crystal	theory	first-electron thermal trap depth below the CBM [eV]	optical ionization energy of the first trapped electron [eV]	effective correlation energy U_eff [eV]	E_b [eV]
threefold vacancy beside Ta and La in HfO2 at Δμ(O) = −2 eV	hybrid DFT (HSE06)	2.09	3.42	0.280	1.17